First-principles data

gas-phase ion-pair formation e⁻ + SbPhCl2 → SbPhCl⁺ + Cl⁻ + e⁻ / CCSD(T)//ωB97X-D3(BJ) (remark: not checked against measurements) / thermochemical threshold at 0 K: 7.25 eV
the gas-phase ion-pair formation e⁻ + Ru(NH2)(hfac)(CO)2 → Ru(NH2)(CO)2⁺ + hfac⁻ + e⁻, hfac: hexafluoroacetylacetonato / ωB97M-V//ωB97X-D3(BJ) (remark: not checked against measurements; a ground state's spin is unsure) / thermochemical threshold at 0 K: 7.42 eV
e⁻ + TaCl₄(Me-amd) → TaCl₄⁻ + Me-amd DEA reaction of the free molecule, Me-amd: N,N'-dimethylacetamidinato / r2SCAN-D4//ωB97X-D3(BJ) (remark: not checked against measurements; a ground state's spin is unsure) / thermochemical threshold at 0 K: 2.24 eV
gas-phase ion-pair formation e⁻ + AlCl2(Me-amd) → AlCl(Me-amd)⁺ + Cl⁻ + e⁻, Me-amd: N,N'-dimethylacetamidinato / CCSD(T)//ωB97X-D3(BJ) (remark: not checked against measurements) / thermochemical threshold at 0 K: 7.37 eV
the gas-phase dissociative electron attachment e⁻ + GeH3(OtBu) → GeH2(OtBu) + H⁻ / CCSD(T)//ωB97X-D3(BJ) (remark: not checked against measurements) / thermochemical threshold at 0 K: 2.82 eV
the gas-phase dissociative ionization e⁻ + ZrH(iPr)3 → Zr(iPr)3⁺ (rearranged) + H + 2 e⁻ / PBE0-D3(BJ)//ωB97X-D3(BJ) (remark: not checked against measurements) / thermochemical threshold at 0 K: 7.86 eV
the gas-phase dissociative ionization e⁻ + PH2(SMe) → PH2 + SMe⁺ (rearranged) + 2 e⁻ / r2SCAN-D4//ωB97X-D3(BJ) (remark: not checked against measurements) / thermochemical threshold at 0 K: 10.57 eV
gas-phase ion-pair formation e⁻ + SiH2(SMe) → SiH2⁻ + SMe⁺ (rearranged) + e⁻ / B2GP-PLYP-D3(BJ)//ωB97X-D3(BJ) (remark: not checked against measurements) / thermochemical threshold at 0 K: 9.64 eV